DFT results

We ran DFT-r2SCAN on an O atom (bonded to 2 In, 1 Ga and 1 Zn at 1.92 to 2.24 Å) in a-InGaZnO<sub>4</sub> cooled at a rate of 270 × 10¹² K/s (defect-free, quenched sample 7) (remark: such values missed their lab check; a learned potential made the glass) and found that its ¹⁷O quadrupole coupling C_Q (eQV_zz/h) is 1.88 MHz and its quadrupolar asymmetry is 0.65. We ran r2SCAN-D4//ωB97X-D3(BJ) on the product complex of the gas-phase ligand exchange Ir(EtCp)(cod) + Al(CH3)3 → Ir(CH3)(cod) + Al(EtCp)(CH3)2 (singlet; cod: 1,5-cyclooctadiene) (remark: not checked against measurements) and found that its enthalpy relative to the separated reactants at 298 K is -9.2 kJ mol⁻¹. We ran PBEsol ΔSCF on r2SCAN+rVV10 geometries on an O atom (in CH3O; bonded to C, and to 3 Mo of the surface) of reacted Si(nPr)(OMe)3 (split into C5H13O2Si (on Mo) and CH3O (on Mo)) on bare Mo(110) (coverage 0.65 per nm²) (remark: not checked against measurements; other products may be lower) and found that its core-level O 1s binding-energy shift (relative to O bonded to C and Si in gaseous Si(nPr)(OMe)3, after adding the adsorbate-free surface's work function) is -0.83 eV. When the point defect Fe<sub>i</sub> in zinc blende SiGe (an ordered alloy, in its lowest form at each charge) is calculated with DFT-HSE06 (remark: not checked against measurements), the donor level (+/0) above E<sub>v</sub> is 0.72 eV, the dε(+1/0)/dP, referenced to the VBM is -30 meV/GPa and the pressure coefficient of E<sub>C</sub> − ε(+1/0) is 13 meV/GPa. When the reaction Sr(Me2amd)* + F* → Sr vacancy + SrF(Me2amd)(g) (Me2amd = N,N'-dimethylacetamidinate) at a top Sr atom (originally bonded to 7 F) on SrF2(111) (1.29 nm² cell) is calculated with ωB97M-V//r2SCAN+rVV10 (remark: not checked against measurements), the energy to desorb the etch product is 5.85 eV. We ran r2SCAN with HSE06 band edges on the point defect As<sub>i</sub> in ferroelectric lithium niobate (in the growth that favours it most, with chemical potentials relative to the elements of 0 eV for As) (remark: a lower state may be missing; not checked against measurements) and found that its defect formation energy ΔH<sub>D</sub>,q (q = +4, E<sub>F</sub> = E<sub>V</sub>) is -9.45 eV, its defect formation energy ΔH<sub>D</sub>,q (q = +1, E<sub>F</sub> = E<sub>V</sub>) is 2.01 eV and its defect formation energy ΔH<sub>D</sub>,q (q = -1, E<sub>F</sub> = E<sub>V</sub>) is 9.66 eV. When the aqueous cleavage of the Si-N bond of Si(OSiH3)3-NHSiH3 (a cluster model of silicon oxynitride) by water (3 further explicit waters, in pure water, associative path) is calculated with ωB97M-V/C-PCM//B3LYP-D4 (remark: this method missed its lab check), the Gibbs free energy of the fourth transition state (Si-N bond cleavage) relative to the separated reactants at 25 °C is 28.8 kJ mol⁻¹ and the ΔG of the product complex vs. separated reactants (25 °C) is -2.8 kJ mol⁻¹. We ran r2SCAN+rVV10 on single Co atom on free-standing ML 1H-MoTe<sub>2</sub> with one empty Te column (remark: this method missed its lab check) and found that its adsorption energy at the most stable site, relative to the isolated atom (positive = bound) is 3.57 eV, its transition-state energy for penetration relative to the free atom is -3.10 eV, its lowest-energy-site energy with respect to bulk cobalt is 1.33 eV, its saddle-point energy for Co permeation through the sheet, relative to bulk Co is 1.80 eV, its energy of the lowest-energy site referenced to the adatom on the pristine sheet is -1.54 eV and its energy difference between the penetration transition state and an adatom on the pristine sheet, positive if the transition state is higher is -1.07 eV. When the bond-breaking step that turns adsorbed SiCl2CH2CHCH2 into adsorbed SiClCH2CHCH2 plus chlorine adatom on Ni/Si-terminated NiSi(111) is calculated with optB88-vdW//rev-vdW-DF2 (remark: the same calculation in rev-vdW-DF2 missed its lab check), the intrinsic activation energy of the surface step, from the adsorbed reactant is 0.19 eV. We ran r2SCAN+rVV10 on a gain peak (mostly the symmetric C-H stretch of CH3 bonded to C) in the infrared difference spectrum (after less before, reacting groups only, field normal to the surface, 20 cm-1 line width) of the step Hf(NEtMe)4 → Hf(NEtMe)3* + NEtMe* on unpassivated Si(100) reconstructed into asymmetric dimers with p(2×2) periodicity (1.2 nm² cell) (remark: not checked against measurements; this method's intensities are noisy on Si and Ge, and weak ones by twofold or more; the product may have lower forms) and found that its per-cell gain in infrared absorption intensity, given as that of one equally tall line is 33 km/mol. We ran ωB97M-V/C-PCM//B3LYP-D4 on the aqueous cleavage of the Si-O bond of Si(OH)3-OSiH3 (a cluster model of SiO2) by acid hydrolysis with H3O⁺ (2 further explicit waters, etchant at 1 mol/L, associative path) (remark: this method missed its lab check; probably too high, as the hydronium must stay beside the bond) and found that its ΔG‡ at 25 °C (maximum rise in G from the reactants or any prior minimum) is 75.4 kJ mol⁻¹ and its lg(k/s⁻¹) per bond from Eyring theory at 25 °C and c(etchant) = 1 mol/L is -0.4. We ran r2SCAN on r2SCAN+rVV10 geometries on a surface O atom (bonded to Si, and to Zr of the adsorbate; 0.1 Å above the adsorbate-free surface's top heavy atom) beside reacted ZrCp(NMe2)3 (turned into C11H24N3Zr (with H from the slab, on O)) on α-cristobalite SiO<sub>2</sub>(101) slab with single (Q3) silanols at a coverage of 4.9 nm⁻² (coverage 0.61 per nm²) (remark: other products may be lower) and found that its ground-state Bader charge of O is -1.51 e and its Bader charge of O with the core hole (hole charge included) is -0.86 e. We ran ωB97M-V/SMD//B3LYP-D4 on HBr attack on a Ga(OH)<sub>2</sub>(H<sub>2</sub>O)-SbH<sub>2</sub> cluster representing GaSb with Ga–Sb bond rupture in aqueous medium (3 further explicit waters, etchant at 1 mol/L, its parts already together, direct path with no adduct) (remark: this method missed its lab check; a lower path may exist; the metal has fewer neighbors than in many solids, so may react far more easily than its film; the metal may hold too few waters; ωB97M-V's barriers on metals are below measured ones) and found that its gas-phase electronic energy term in the Gibbs free energy barrier ΔG‡ at 25 °C is 106.4 kJ mol⁻¹, its implicit-solvent correction to the activation free energy at 25 °C is 13.6 kJ mol⁻¹, its zero-point vibrational energy (ZPVE) contribution to the Gibbs energy of activation at 25 °C is -23.2 kJ mol⁻¹, its thermal enthalpy correction to ΔG‡ (excluding ZPE) at 25 °C is 2.6 kJ mol⁻¹ and its −TΔS‡ at 25 °C is -4.8 kJ mol⁻¹. When Pt_5 cluster on the clean ZrN(100) surface (lowest form found, unreacted with the surface) is calculated with r2SCAN+rVV10 (remark: this method missed its lab check; a larger cell may hold a lower, longer shape), the island binding energy per atom with respect to well-separated adatoms (> 0 if bound) is 0.42 eV, the single-atom removal energy, referenced to an isolated adatom on the surface is 0.53 eV, the energy per atom above the bulk-metal reference is 0.38 eV, the E<sub>bind</sub> per atom, free-atom reference (positive = stable) is 5.73 eV and the reaction energy for dissociation into adsorbed fragments of 3 and 2 atoms is 0.94 eV. We ran RPBE on the Ti-site vacancy at the TiSi<sub>2</sub>(111) surface (C54, Si-terminated) (ideal cut, with a the shortest axis and c the longest) (remark: the same calculation in r2SCAN missed its lab check on pure metals' adatoms; a lower path may exist; another, rearranged cut of this plane is lower) and found that its E<sub>m∥</sub>, migration barrier in the [-110] direction is 2.63 eV, its activation energy for diffusion along [-110] (formation + migration), stoichiometric crystal at 300 °C is 3.58 eV, its migration barrier across [-110] is 2.78 eV and its Q<sub>⊥</sub> (E<sub>f</sub> + E<sub>m</sub>) for diffusion perpendicular to [-110], stoichiometric crystal at 300 °C is 3.73 eV. We ran rev-vdW-DF2 on the reaction Cu(dmap)2(g) + 4 AlH3(N(CH3)3)(g) → CuAl2(s) + 2 AlH2(dmap)(g) + 4 N(CH3)3(g) + 4 H2(g) (dmap: 1-dimethylamino-2-propoxide) (remark: this method missed its lab check, putting depositions too far uphill) and found that its reaction energy from total electronic energies is -3.49 eV, its Gibbs free energy of reaction at 200 °C and 1 bar partial pressure of each gas is -6.74 eV, its Gibbs free energy of reaction at 300 °C and 1 bar partial pressure of each gas is -7.37 eV and its Gibbs free energy of reaction at 400 °C and 1 bar partial pressure of each gas is -8.00 eV. When decomposition of adsorbed CH<sub>3</sub>C(C)CH to adsorbed CH<sub>3</sub>CC and adsorbed CH on Al/Sc-terminated Al<sub>3</sub>Sc(111) is calculated with rev-vdW-DF2 (remark: not checked against measurements), the ΔE<sub>rxn</sub> (species adsorbed separately) is 0.69 eV. We ran rev-vdW-DF2 on CH<sub>2</sub>OH adsorbed on the Si-terminated (112) surface of tetragonal MoSi<sub>2</sub> and found that its total net Bader charge summed over the adsorbate atoms is -0.61 e, its ΔΦ (after minus before adsorption) at one adsorbate per 1.24 nm² is 0.17 eV and its top harmonic vibrational frequency of the adsorbed species is 3519 cm^-1. When the reaction Ru(chd)(CO)3 → Ru(CO)3* + chd* (Ru(chd)(CO)3 = tricarbonyl(1,3-cyclohexadiene)ruthenium) on bare Cu(111) (0.88 nm² cell) is calculated with rev-vdW-DF2//r2SCAN+rVV10 (remark: not checked against measurements), the ΔE<sub>rxn</sub> (separated reactants → adsorbed products, surface annealed) is -1.11 eV. When an O atom (bonded to 1 In, 1 Ga and 1 Zn at 1.86 to 2.13 Å) in amorphous In-Ga-Zn-O (In:Ga:Zn = 3:2:1) (defect-free, quenched sample 2) is calculated with r2SCAN with semicore states (remark: such values missed their lab check; a learned potential made the glass), the ¹⁷O quadrupole coupling C_Q (eQV_zz/h) is 3.35 MHz. We ran PBE0-D3(BJ)//ωB97X-D3(BJ) on the gas-phase ion-pair formation e⁻ + SiF2(SH) → SiF2⁺ + SH⁻ + e⁻ (remark: not checked against measurements) and found that its thermochemical reaction threshold ΔE(0 K) is 10.38 eV. When an O atom (bonded to 4 In at 2.16 to 2.27 Å) in a-InGaO (In:Ga = 2:1) (defect-free, quenched sample 1) is calculated with DFT-r2SCAN (remark: such values missed their lab check; a learned potential made the glass), the ¹⁷O quadrupole coupling C_Q (eQV_zz/h) is 3.11 MHz and the quadrupolar asymmetry is 0.20. When an antiparallel bilayer of PtSe2 on HfS2 sliding from AbC AcB to AbC BaC stacking (sites lettered from the bottom, anions in capitals, strained to a common lattice) is calculated with rev-vdW-DF2 (remark: not checked against measurements; sensitive to the choice of valence shells), the interlayer binding energy (in AbC AcB stacking) is 18.60 meV/Å², the sliding barrier (out of AbC AcB stacking) is 22.33 meV per unit cell, the sliding barrier per area (out of AbC AcB stacking) is 1.922 meV/Å², the sliding barrier (out of AbC BaC stacking) is 6.54 meV per unit cell and the peak interlayer shear stress (out of AbC AcB stacking) is 382 MPa. We ran ωB97M-V/SMD//B3LYP-D4 with no outer waters on the aqueous conversion of [Sn(OH)2(H2O)4]²⁺ (octahedral, singlet) to [Sn(OH)2(H2O)5]²⁺ (pentagonal bipyramidal, singlet) (balanced by liquid water) (remark: not checked against measurements) and found that its standard Gibbs energy change (ΔG°, 25 °C) is 10.8 kJ mol⁻¹. We ran DFT-r2SCAN on an O atom (bonded to 3 In; 2.53 Å from the defect) at an O vacancy holding two H (charge +2; as one H on metal and a hydroxyl; the missing O was bonded to 3 In; nearest metals In at 1.8 Å, In at 2.3 Å, In at 2.3 Å, In at 3.2 Å and In at 3.6 Å) in amorphous In-Ga-Zn-O (In:Ga:Zn = 10:1:1) (remark: not checked against measurements; a learned potential made the glass; without the cell's charged background, about 0.2 eV higher per unit of positive charge; with the core hole its sign may differ) and found that its O 1s XPS binding energy shift (initial-state approximation) referenced to the mean of all O sites in the defect-free film is 0.48 eV and its defect-induced initial-state shift in the O 1s binding energy of the same atom is 0.23 eV. We ran scalar-relativistic MP2 on the Tc + Cs system (two neutral atoms in free space) (lowest electronic state found, relative to the separate atoms) (remark: not checked against measurements) and found that its V(r = 0.8 Å) is 659.1 eV, its V(r = 0.9 Å) is 420.2 eV, its V(r = 1 Å) is 274.3 eV, its V(r = 1.1 Å) is 178.9 eV, its V(r = 1.2 Å) is 118.2 eV and its V(r = 1.3 Å) is 77.85 eV. When the gas-phase reaction AlH2(Me-amd) → AlH(CH3NC(CH2)NCH3) + H2 (Me-amd: N,N'-dimethylacetamidinate) is calculated with rev-vdW-DF2//PBE0-D3(BJ) (remark: the same calculation in ωB97M-V missed its lab check), the ΔH<sub>r</sub>(T = 298 K) is 142.5 kJ mol⁻¹. We ran harmonic transition-state theory on optB88-vdW//rev-vdW-DF2 on decomposition of adsorbed TiH(NH<sub>2</sub>) to adsorbed TiH and adsorbed NH<sub>2</sub> on N/Ti-terminated TiN(100) (remark: the same calculation in rev-vdW-DF2 missed its lab check on barriers) and found that its log10(k<sub>1</sub>/s⁻¹), forward step, T = 200 °C is -8.5, its log10(k<sub>1</sub>/s⁻¹), forward step, T = 300 °C is -4.8, its log10(k<sub>1</sub>/s⁻¹), forward step, T = 400 °C is -2.2 and its log10 of the reverse rate coefficient in s⁻¹ per surface site at 300 °C, for unit coverages of the reacting species is 10.6. When the second intermediate in the aqueous cleavage of the Si-N bond of Si(NHSiH3)2F-NHSiH3 (a cluster model of silicon nitride) by HF2⁻ (3 further explicit waters, etchant at 1 mol/L, associative path; at this point: adduct) is calculated with B3LYP-D4/C-PCM, the Si–N(leaving group) distance is 1.872 Å. When the point defect Mo<sub>Ti</sub> in PZT 50/50 [R3m] is calculated with r2SCAN with HSE06 band edges (remark: less sure for a partly filled d or f shell; the host's gap is unsure), the double donor level (2+/+) above E<sub>v</sub> is 2.35 eV and the double donor level (2+/+) below E<sub>c</sub> is 1.52 eV. We ran ωB97M-V/SMD//B3LYP-D4 on the second intermediate along the reaction coordinate for Ge–O cleavage by HF<sub>2</sub>⁻ in water (SiGe modeled as a GeH<sub>2</sub>(SiH<sub>3</sub>)-OH cluster) (3 further explicit waters, etchant at 1 mol/L, associative path; at this point: adduct) and found that its Wiberg index of the scissile Ge–O bond to the leaving group is 0.22, its charge of the central Ge in Knizia's intrinsic atomic orbital scheme is 0.69 e, its intrinsic atomic orbital (IAO) charge of the departing oxygen is -0.78 e and its Wiberg index of the Ge–F bond just formed is 0.47. When an O atom (bonded to 2 Ga and 1 Zn; 2.81 Å from the defect) at an O vacancy holding one H (charge -1; as H on metal; the missing O was bonded to 2 Ga and 2 Zn; nearest metals Ga at 1.1 Å, Ga at 1.7 Å, Zn at 2.5 Å, Ga at 3.2 Å and Zn at 3.4 Å) in a-GaZnO (Ga:Zn = 2:1) is calculated with DFT-r2SCAN (remark: such values missed their lab check; a learned potential made the glass; metals trap two of the electrons, and in HSE06 such forms are almost never as stable as charge +1; includes a lasting rearrangement of the glass), the ¹⁷O quadrupole coupling C_Q (eQV_zz/h) is 5.17 MHz and the quadrupolar asymmetry is 0.31.